Calculated properties

Compound, Symmetry, Functional, Formation enthalpy [eV/atom]
tetragonal lead indium oxide (Pb₃In₂O₆), "I4/mmm, No. 139", PBEsol, -1.15